Compound & Space group & Functional & Result \\
\hline
Pd$_2$CuAg$_6$ & C2/m & r²SCAN & 4d-projected local density of states at the Fermi level per eV per palladium atom 0.33; 3d-projected local density of states at the Fermi level per eV per copper atom 0.070; 4d-projected local density of states at the Fermi level per eV per silver atom 0.044 \\
SbP$_2$O$_6$ & Cmcm & r²SCAN & ħω_p 1.89 eV; rms electron group velocity at E$_F$ 6.43 ×10⁵ m/s; product of electrical resistivity ρ and carrier mean free path λ 101 ×10⁻¹⁶ Ω m²; ω$_p$,min 0.12 eV; largest intraband plasma frequency 3.28 eV; electrical resistivity times electron mean free path (ρ·λ) for transport along the best axis 34.4 ×10⁻¹⁶ Ω m² \\
RhPt & C2/m & r²SCAN & volume per atom 14.5 Å^3/atom \\
Fr$_8$Br$_3$Cl$_5$ & R$\bar{3}$m & r2SCAN+rVV10 & formation enthalpy -2.11 eV per atom \\